Simulation summary

| Crystal | Symmetry | System | Method | Remark | Defect formation energy [eV] |
|---|---|---|---|---|---|
| HfZrO4 | I41/a | neutral H interstitial, 24-atom cell, from the pure elements | LDA | doubtful: it includes the strain energy of another functional's geometry | 2.27 |
| La4Zn2In | R-3m | neutral In-on-La antisite (10-fold site), 28-atom cell, μ_i = μ_i(pure element) | SevenNet-l3i5 (machine-learned potential) | - | -0.04 |
| Ba3Ga5 | P63/mmc | neutral Ga vacancy (4-fold site), 32-atom simulation cell, Ga-rich chemical potentials | r2SCAN+SOC | doubtful: it includes the strain energy of another functional's geometry | 1.61 |
| La6ZrO12 | R-3 | neutral Cu interstitial, 38-atom cell, μ_i = μ_i(pure element) | GGA-PBEsol | - | -1.79 |
| Ti4GeC2Bi | P-6m2 | neutral Ti-on-Bi antisite, 32-atom cell, from the pure elements | WC | doubtful: it includes the strain energy of another functional's geometry | -0.04 |
| NbMoSeTe3 | P3m1 | neutral F interstitial, 24-atom cell, μ_i = μ_i(pure element) | HSE | doubtful: it includes the strain energy of another functional's geometry | -2.00 |
| BaPtBi | P-6m2 | neutral Pt-on-Bi antisite, 24-atom cell, from the pure elements | r2SCAN+D3(BJ)-ATM+SOC | doubtful: it includes the strain energy of another functional's geometry | 1.16 |
| CaCu6Al6 | C2/m | neutral Al-on-Cu antisite (site 1 of 2), 26-atom cell, μ_i = μ_i(pure element) | PET-OMat-S (machine-learned potential) | - | -0.03 |
| TeAsI | P21/m | neutral As-on-I antisite, 24-atom cell, μ_i = μ_i(pure element) | SevenNet-0+D3(BJ) (machine-learned potential) | - | 1.19 |
| Cd6S4SeTe | P3m1 | neutral Cd vacancy (site 1 of 6), 36-atom cell, μ_i = μ_i(pure element) | LDA | doubtful: it includes the strain energy of another functional's geometry | 3.88 |
| CoCN2 | P63/mmc | neutral C-on-N antisite, 32-atom cell, from the pure elements | r2SCAN+rVV10 | doubtful: it includes the strain energy of another functional's geometry | 1.12 |
| Sr2Au | I4/mcm | neutral Au vacancy, 24-atom simulation cell, Au-rich chemical potentials | PET-OMat-S (machine-learned potential) | - | 1.74 |
| Y6UO12 | R-3 | neutral Li interstitial, 38-atom cell, from the pure elements | PET-OMat-S (machine-learned potential) | - | -1.22 |
| Ba3TaSn2O9 | P4/mmm | neutral Ba interstitial, 30-atom cell, μ_i = μ_i(pure element) | GGA-PBEsol | - | 9.37 |
| Sc4InC2S | P-6m2 | neutral S-on-In antisite, 32-atom cell, μ_i = μ_i(pure element) | GGA-PBEsol | - | -1.19 |
| ordered W0.25Mo0.75Ru3 | P-6m2 | neutral Ru vacancy (next to 3 Mo, 8 Ru and 1 W), 48-atom cell, μ_i = μ_i(pure element) | GGA-PBEsol | - | 2.96 |
| V2Pd9Bi | P4/mmm | neutral Pd vacancy (site 4 of 4), 24-atom cell, μ_i = μ_i(pure element) | r²SCAN | doubtful | 1.31 |
| Mg3Pb4S7 | R-3m | neutral S vacancy (site 4 of 4), 42-atom cell, μ_i = μ_i(pure element) | r2SCAN+rVV10 | doubtful: it includes the strain energy of another functional's geometry | 3.96 |
| silver bismuth tungstate | C2/m | neutral O vacancy (site 3 of 5), 24-atom cell, μ_i = μ_i(pure element) | GGA-PBEsol | - | 4.40 |
| TaNi14Zn | P4/mmm | neutral O interstitial, 32-atom cell, μ_i = μ_i(pure element) | r²SCAN | - | -0.05 |
| Sr2Au6Zn3 | R-3c | neutral O interstitial, 44-atom cell, μ_i = μ_i(pure element) | GGA-PBEsol | - | -1.54 |
| BaCaZnTe3 | Cmcm | neutral Te vacancy (5-fold site), 36-atom cell, μ_i = μ_i(pure element) | MS-PBEl | doubtful: it includes the strain energy of another functional's geometry | 2.45 |
| Ti3Ta3C4Si2 | P-3m1 | neutral Ta vacancy (6-fold site), 48-atom cell, from the pure elements | SevenNet-l3i5 (machine-learned potential) | - | 4.75 |
| In2Al2NP3 | P3m1 | neutral N-on-P antisite (next to 4 Al), 32-atom cell, from the pure elements | PET-OMat-S (machine-learned potential) | - | 0.20 |